First-principles data

NiAl (Pm-3m), slip by [001] on (110); DFT (r2SCAN) (remark: not checked against measurements); unstable stacking fault energy γ_usf with in-plane relaxation also allowed 804 mJ/m²; fractional slip displacement at the energy maximum, with lateral as well as normal relaxation 0.3
cubic iron monoaluminide (Pm3̄m), [001](110) slip; LDA on r2SCAN geometries (remark: not checked against measurements); γus (normal relaxation only) 1638 mJ/m²
AlP (F-43m), slip by 1/2[110] on (001), between atomic planes 1.37 Å apart; PBEsol on r2SCAN geometries (remark: not checked against measurements); γus (normal relaxation only) 2346 mJ/m²
cubic boron nitride (F4̄3m), slip by 1/6[112̄] on the (111) plane, glide set, ε⊥ = −3% (tension positive), work against the corresponding fixed normal stress included; HSE06 on r2SCAN geometries (remark: not checked against measurements); γus (normal relaxation only) 3954 mJ/m²; generalized stacking fault energy (GSFE) at the end of the slip path, relaxed only normal to the fault plane 340 mJ/m²
ZnSe (F-43m), slip by 1/2[1-10] on (111), in the shuffle set, with 10×10²⁰ free electrons per cm³; LDA on r2SCAN geometries (remark: not checked against measurements); unstable stacking fault energy γ_usf with in-plane relaxation also allowed 546 mJ/m²
GaAs (F-43m), slip by 1/2[1-10] on (111), in the shuffle set; HSE06 on r2SCAN geometries (remark: not checked against measurements; the cell has little or no gap); γus (normal relaxation only) 1347 mJ/m²
cubic indium(III) arsenide (F4̄3m), slip by 1/6[112̄] on the (111) plane, glide set, free-electron concentration of 10×10²⁰ cm⁻³; PBEsol on r2SCAN geometries (remark: not checked against measurements); γus (normal relaxation only) 1026 mJ/m²; generalized stacking fault energy (GSFE) at the end of the slip path, relaxed only normal to the fault plane 43.3 mJ/m²
Cu3Au (Pm-3m), slip by 1/6[11-2] on (111), between atomic planes 2.22 Å apart, under 3% tensile strain along the plane's normal, counting the work against that constant stress; LDA on r2SCAN geometries (remark: not checked against measurements); γus (normal relaxation only) 177 mJ/m²; generalized stacking fault energy (GSFE) at the end of the slip path, relaxed only normal to the fault plane 160 mJ/m²